Calculated properties

At the PET-MAD-S 1.6 (machine-learned potential) level, Ba₂SH₂ (I4/mmm, no. 139) shows a bulk modulus K of 40 GPa.

According to r2SCAN+rVV10, VTe2 (Pa-3) has a bulk modulus K of 62 GPa.